DFT results

Formula, Space group, System, Theory, Remark, "Uniaxial stress, positive in tension [GPa]"
tetragonal CaCu2O2, "I4_1/amd, tetragonal", +1.6% uniaxial strain along [110], GGA-PBE, doubtful, 0.920
rhombohedral Ti3V2N5, "R-3m, rhombohedral", "+3% uniaxial strain along [0001], other dimensions held", GGA-PBEsol, -, 15.05
monoclinic Hg2ZnTe3, "C2, monoclinic", "+1% uniaxial strain along [100], other dimensions held", Stillinger-Weber (force field), doubtful: it relaxed to a cell whose proportions differ from the given one's by over 8%, -0.696
orthorhombic Mg3PAs, "Cmme, orthorhombic", +2.4% uniaxial strain along [001], optB88-vdW, -, 2.034
tetragonal SrCo2P2, "I4/mmm, tetragonal", +0.8% uniaxial strain along [001], GGA-PBEsol, doubtful, 0.290
monoclinic InCuO, "P2/c, monoclinic", +3% uniaxial strain along [100], GGA-PBEsol, doubtful, 0.826
W4SeTe7, P3m1, "-3% uniaxial strain along [1-100], other dimensions held", rev-vdW-DF2, -, -4.705
monoclinic SnWO5, "Pm, monoclinic", "-3.6% uniaxial strain along [001], other dimensions held", GGA-PBE, -, -6.491
orthorhombic PdPtSn8, "C222, orthorhombic", +3% uniaxial strain along [100], GGA-PBE, -, 2.130
orthorhombic Co2Cu2Al, "Imm2, orthorhombic", -1% uniaxial strain along [100], GGA-PBEsol, doubtful, -1.546
orthorhombic ordered In0.4Ga0.6Sb, "Imm2, orthorhombic", -3.6% uniaxial strain along [100], optB88-vdW, -, -2.332
monoclinic BiSbTe3, "P2/m, monoclinic", +2% uniaxial strain along [010], vdW-DF-cx, -, 0.932
trigonal TiSn2S3Se3, "P3m1, trigonal", -1.6% uniaxial strain along [1-100], PBE+D3(BJ), -, -1.693
cubic MgAg2In, "Fm-3m, cubic", -3% uniaxial strain along [111], GGA-PBEsol, -, -5.053
rhombohedral ordered In0.5Ga1.5O3, "R3, rhombohedral", "+2.4% uniaxial strain along [0001], other dimensions held", GFN1-xTB (tight binding), -, 3.924
rhombohedral AlGaO3, "R3c, rhombohedral", -0.5% uniaxial strain along [0001], GGA-PBEsol, doubtful, -1.571
hexagonal Zn5Ga, "P-6m2, hexagonal", "-4.5% uniaxial strain along [1-100], other dimensions held", WC, -, -10.17
monoclinic ordered Mo0.5W0.5Te2, "C2/m, monoclinic", +3.6% uniaxial strain along [010], rev-vdW-DF2, -, 3.682
orthorhombic ordered In0.5Ga0.5N, "Pmc2_1, orthorhombic", -0.5% uniaxial strain along [001], GGA-PBE, doubtful, -1.124
orthorhombic In2GaSb3, "Imm2, orthorhombic", +2.4% uniaxial strain along [100], GGA-PBEsol, -, 1.335
orthorhombic ordered Sn0.25Si0.75, "Pmma, orthorhombic", "+4.5% uniaxial strain along [010], other dimensions held", GGA-PBE, -, 4.603
tetragonal CuIn3As2Se2, "P-4m2, tetragonal", -1.5% uniaxial strain along [110], GGA-PBEsol, doubtful, -0.519
Ag5AuIn2, C222, +0.8% uniaxial strain along [010], GGA-PBEsol, -, 0.461
monoclinic Cu2In2Se3S, "C2, monoclinic", +1.6% uniaxial strain along [010], GGA-PBE, doubtful, 0.679
PdAuSn4Sb4, C222, +2.4% uniaxial strain along [010], GGA-PBEsol, -, 1.624
trigonal ordered Mg0.25Cd0.75O, "P3m1, trigonal", +0.5% uniaxial strain along [0001], GGA-PBE, -, 0.409
trigonal Ge3N4 (germanium nitride), "P31c, trigonal", "+2% uniaxial strain along [0001], other dimensions held", GGA-PBE, -, 5.880
tetragonal Li2PbSn, "P4/mmm, tetragonal", +1.5% uniaxial strain along [110], vdW-DF-cx, -, 0.645
PdNiSi2, P21, "-2.25% uniaxial strain along [001], other dimensions held", GGA-PBEsol, doubtful, -5.019
monoclinic GeSi2N4, "Pm, monoclinic", "+1.5% uniaxial strain along [100], other dimensions held", GGA-PBE, -, 5.126